Simulation summary

PET-MAD-S 1.6 (machine-learned potential) gives InSn [P63/mmc, hexagonal] (remark: without LO-TO splitting) a highest optical phonon frequency at Γ of 128 1/cm.
DFT (PBE) predicts that ordered PbS0.25Se0.25Te0.5 [P2/m, monoclinic] (remark: doubtful) has an electron effective mass m* of 0.14 m_e.
DFT (PBEsol) gives Ti3TaCo8 [R3m, rhombohedral] an E_form of -0.3 eV/atom.
SevenNet-0 (machine-learned potential) gives ordered GeZr0.5Ti0.5O3 [R3m, rhombohedral] a volume per atom of 14 Å³ per atom.
HSE06 hybrid DFT gives a sheet of MoSeTe an electron affinity (EA) of 3.8 eV.
DFT-LDA gives Al2B2N3As [R3m, rhombohedral] (under 1 GPa) a volume per atom of 10 Å³ per atom.
DFT (PBEsol) gives YAg5 [P6/mmm, hexagonal] an E_form of -0.1 eV/atom.
DFT (PBE) predicts that Tb4Co3Ga16 [P4/mmm] has a unit-cell parameter a of 6.038 Å and a c-axis lattice parameter of 11.14 Å.